DFT results

rhombohedral HfTiCSi (#160) / r²SCAN / density of states within about 0.2 eV of the Fermi level: 0.394 states/eV per atom / mean Fermi velocity: 5.024 10⁵ m/s
rhombohedral bismuth selenide Bi₃Se₄ (#166), (0001) biaxial strain, ε = -1% / LDA / density of states within about 0.2 eV of the Fermi level: 0.448 states/eV per atom / energy relative to the unstrained cell: 1.305 meV/atom / mean in-plane stress, positive in tension: -0.706 GPa